- Ga4TiO8 (C2/m), interstitial Ag: the study of a defect (r2SCAN, against HSE06's band edges) defect formation energy at mid-gap under the most favorable growth conditions 0.35 eV, midgap interstitial formation energy E_form relative to the elemental phase 0.35 eV
- willemite (zinc orthosilicate), silver substitutional on zinc: the study of a defect (r2SCAN, against HSE06's band edges) defect formation energy at mid-gap under the most favorable growth conditions 1.97 eV
- CdCu2GeS3Se (#8), interstitial nickel atom: the study of a defect (r2SCAN, against HSE06's band edges) defect formation energy at mid-gap under the most favorable growth conditions 2.05 eV, midgap interstitial formation energy E_form relative to the elemental phase 1.41 eV
- CuSCN (P63mc), Sb on S's site: the study of a defect (r2SCAN, against HSE06's band edges) defect formation energy at mid-gap under the most favorable growth conditions 1.87 eV
- Cd4S5Zn (#160), arsenic substitutional on sulfur: the study of a defect (r2SCAN, against HSE06's band edges, with one trapped carrier's self-interaction removed) defect formation energy at mid-gap under the most favorable growth conditions 0.89 eV
- alpha-aluminium oxide (#167), nitrogen substitutional on oxygen: the study of a defect (r2SCAN, against HSE06's band edges) defect formation energy at mid-gap under the most favorable growth conditions 1.58 eV
- Ba3SrTi4O12 (I4mm), In on Ti's site: the study of a defect (r2SCAN, against HSE06's band edges, with one trapped carrier's self-interaction removed) defect formation energy at mid-gap under the most favorable growth conditions -0.08 eV
- Rb2US4 (I4/mmm), F on S's site: the study of a defect (r2SCAN+rVV10, against HSE06's band edges) defect formation energy at mid-gap under the most favorable growth conditions 0.33 eV
- beta-trisilicon tetranitride (#176), iron substitutional on silicon: the study of a defect (r2SCAN, against HSE06's band edges) defect formation energy at mid-gap under the most favorable growth conditions 1.78 eV
- Hf3O12Sc4 (#2), antimony substitutional on hafnium: the study of a defect (r2SCAN, against HSE06's band edges) defect formation energy at mid-gap under the most favorable growth conditions 0.64 eV
- Ga7InO12 (#2), nitrogen substitutional on oxygen: the study of a defect (r2SCAN, against HSE06's band edges) defect formation energy at mid-gap under the most favorable growth conditions 2.12 eV
- magnesium dimolybdate (#14), interstitial lithium atom: the study of a defect (r2SCAN, against HSE06's band edges, with one trapped carrier's self-interaction removed) defect formation energy at mid-gap under the most favorable growth conditions 0.29 eV, midgap interstitial formation energy E_form relative to the elemental phase -3.14 eV